Computed values

According to r²SCAN on HSE06 geometries, S on O's site next to Si on Hf's site in monoclinic HfO2 (space group P21/c) (charge -1, spin 1/2, on the O site with 4 Hf at a mean 2.20 Å, about C1 symmetry, nucleus: O with 1 Si at 1.70 Å and 2 Hf at 2.12 to 2.13 Å, 1.7 Å from the atom with the most spin) (remark: this charge is never the stable one) has a ¹⁷O quadrupole coupling constant of 2.27 MHz and a site spin magnetisation (Voronoi-cell integration) of 0.047 electrons.